[LDA] Pt2SSe2Te (P3m1), sheet, 2 layers (remark: doubtful): work function = 5.44 eV
[PW91] Au2Cu (No. 164), (0001) face, thickness t = 6.6 Å: work function = 4.72 eV